According to RPBE//r2SCAN+rVV10, the reaction Al(NH2)2* + F* + NH3(g) → Al(NH2)3* + HF(g) at the added Al atom (originally bonded to 5 F) on α-AlF3(01-12) with one added AlF3 unit (1.92 nm² cell) (remark: not checked against measurements) has a ΔE_uptake of the ligand of 0.70 eV.

According to ωB97M-V//r2SCAN+rVV10, the reaction Hf(NMe2)3* + F* + Ga(NMe2)3(g) → Hf(NMe2)4* + GaF(NMe2)2(g) at a top Hf atom (originally bonded to 6 F; already out on the surface, 6.3 Å from its lattice site) on fluorinated monoclinic HfO2(-111), with 18.3 F per nm² (in a rebuilt form of the surface, 1.31 nm² cell) (remark: not checked against measurements; includes a rearrangement of the surface; the surface has many rebuilt forms, and lower ones may exist; the surface is metastable, as it has a lower form) has a ΔE_uptake of the ligand of -0.13 eV.

According to ωB97M-V//r2SCAN+rVV10, the reaction AlCl3* + en(g) → AlCl3(en)* (en = ethylenediamine) at a top Al atom (originally bonded to 3 O) on bare alpha-Al₂O₃(0001) (in-plane supercell area: 1.37 nm2) (remark: not checked against measurements; a state may be metastable) has a ΔE_uptake of the ligand of -0.03 eV.

At the rev-vdW-DF2//r2SCAN+rVV10 level, the reaction Zr(OCH3)* + F* + Si(CH3)3(OCH3)(g) → Zr(OCH3)2* + SiF(CH3)3(g) at the added Zr atom (originally bonded to 6 F) on β-ZrF₄(100) plus one ZrF₄ formula unit (in-plane supercell area: 1.54 nm2) (remark: not checked against measurements; a state may be metastable) shows a ΔE_uptake of the ligand of -0.42 eV.

At the r2SCAN+rVV10 level, the reaction Sc* + PMe3(g) → Sc(PMe3)* at a top Sc atom (originally bonded to 6 F) on hexacoordinate site on the (100) face of ScF₃ (in-plane supercell area: 1.62 nm2) (remark: not checked against measurements; a state may be metastable) shows a ΔE_uptake of the ligand of -1.24 eV.

At the RPBE//r2SCAN+rVV10 level, the reaction YI2* + F* + SiI4(g) → YI3* + SiFI3(g) at a top Y atom (originally bonded to 3 O and 3 F) on F-terminated bixbyite Y₂O₃(111) (3.1 F nm⁻²) (in-plane supercell area: 1.94 nm2) (remark: not checked against measurements; a state may be metastable) shows a ΔE_uptake of the ligand of 0.18 eV.

According to r2SCAN+rVV10, the reaction SnI2* + F* + SiI4(g) → SnI3* + SiFI3(g) at a top Sn atom (originally bonded to 6 F) on SnF4(001) (1.65 nm² cell) (remark: not checked against measurements; a state may be metastable) has a ΔE_uptake of the ligand of -0.41 eV.